TlCuO (Cmcm) by r2SCAN -> hole effective mass in the heaviest direction 13.551 mₑ, energy separation to the next band at the valence band maximum 0.19 eV, averaged effective mass of the heavier carrier type (electron or hole) 1.50 mₑ